Simulation summary

With r²SCAN, we obtain for the (11-20) surface of SrNiCu2 in R3m (8.2 Å film) a nearest-neighbor distance averaged over all atoms of 2.477 angstrom, a film thickness measured between the outermost atomic centers of 6.626 angstrom and a min. internuclear distance of 2.323 angstrom.

Calculations on the (11-20) surface of Pt3Ag in R-3m (t_film = 4.1 Å) with r²SCAN yield a nearest-neighbor distance averaged over all atoms of 2.651 angstrom, a film thickness measured between the outermost atomic centers of 2.910 angstrom and a min. internuclear distance of 2.531 angstrom.

With r²SCAN, we obtain for the (101) surface of CoAuSn4 in P4/mmm (t_film = 7.4 Å) a nearest-neighbor distance averaged over all atoms of 2.688 angstrom, a film thickness measured between the outermost atomic centers of 5.605 angstrom and a min. internuclear distance of 2.605 angstrom.

Calculations on the (001) surface of Ti2NbAl9 in Immm (5.7 Å film) with r²SCAN yield a nearest-neighbor distance averaged over all atoms of 2.712 angstrom, a film thickness measured between the outermost atomic centers of 3.882 angstrom and a min. internuclear distance of 2.679 angstrom.